| crystal | space group | system | theory | remark | result |
|---|---|---|---|---|---|
| Y3Ga5O12 | Ia-3d | interstitial Y | r²SCAN with HSE06 band edges | - | unpaired electron count at charge +3 0.00; unpaired electron count at charge +2 1; unpaired electron count at charge +1 0.00 |
| AlZnAsS | R3m | F on the S site (F_S) | r²SCAN with HSE06 band edges | - | zero-phonon line for hole capture in charge state -1 1.23 eV; relaxation energy for hole capture in charge state -1 0.73 eV; avg. phonon energy (h⁺ capture at q = -1) 21 meV; classical energy barrier for hole capture by multiphonon emission at charge -1 0.09 eV; emission peak energy for radiative hole capture in charge state -1 0.50 eV; emission linewidth at 300 K for hole capture by the -1 charge state 0.47 eV |
| spinel Rh2CoO4 | - | neutral O vacancy (V_O), oxygen-rich environment | r²SCAN+U | - | ΔE_f 3.53 eV |
| YAg3Te3 | R-3 | (10-10) surface, ending in half a plane of YAg3Te3 over YAg3Te3, from the bulk band edges | HSE | - | electron affinity χ 3.28 eV |
| Sc4SeS5 | C2/m | interstitial Sc | r²SCAN with HSE06 band edges | further charges may be stable; Its formation energy is below zero at every Fermi level, so either the crystal takes up this defect in bulk, or a competing phase that would limit it isn't listed | (2+/3+) triple donor level above the valence band 0.83 eV; (2+/3+) triple donor level below the conduction band 0.16 eV; (+/2+) double donor level above the valence band 0.92 eV; (+/2+) double donor level below the conduction band 0.07 eV; (0/+) donor level above the valence band 0.97 eV; donor ionization energy (0/+) 0.02 eV |
| Be2GeSiAs4 | I-4 | Ge vacancy (V_Ge) | r²SCAN with HSE06 band edges | - | zero-phonon transition energy for electron capture by the q = +1 defect 0.89 eV; Franck–Condon relaxation energy on electron trapping by the +1 charge state 0.38 eV; ⟨ħω⟩ (e⁻ capture, initial q = +1) 27 meV; lower-bound Huang-Rhys factor for capture of an electron by the defect with charge +1 13.8; classical NMP barrier (e⁻ capture, initial charge state +1) 0.17 eV; free-to-bound emission peak (radiative electron capture, initial q = +1) 0.51 eV |
| Sc2Se3O9 | P6_3/m | C on the O site (C_O), lattice site 12i, frac. coords [0.17, 0.75, 0.58] | r²SCAN with HSE06 band edges | further charges may be stable | unpaired electron count at charge +4 0.00; unpaired electron count at charge +2 0.00; unpaired electron count at charge +1 1; unpaired electron count at charge 0 0.00; unpaired electron count at charge -1 1; unpaired electron count at charge -2 0.00 |
| M'-type TaLuO4 | - | Lu-on-Ta antisite defect (Lu_Ta) | r²SCAN with HSE06 band edges | further charges may be stable | (2−/−) double acceptor level above the valence band 1.75 eV; (2−/−) double acceptor level below the conduction band 4.00 eV |
| ZrHfO4 | Pc | Sc-W pair (Sc_Hf–W_Hf), ordered alloy | r²SCAN | some electrons of Sc_Hf–W_Hf(-5) may be the host's own; some electrons of W_Hf(-4) may be the host's own | association energy for (Sc_Hf–W_Hf)[5−] formed from Sc_Hf[−] + W_Hf[4−] (positive means attraction) -0.37 eV |
| ZrSrBr6 | C2/m | - | HSE | - | computed monolayer band gap 3.82 eV |
| In2Ca3Si3O12 garnet | - | Ca vacancy (V_Ca), optimal growth conditions for forming the defect | r²SCAN with HSE06 band edges | further charges may be stable | defect formation energy at the valence band maximum (q = -1) 5.29 eV; defect formation energy at the valence band maximum (q = -2) 7.49 eV |
| (001)-oriented InNb4Ti surface | Cmmm | top layer Nb2In, then TiNb2 | r²SCAN | - | work function Φ 3.57 eV |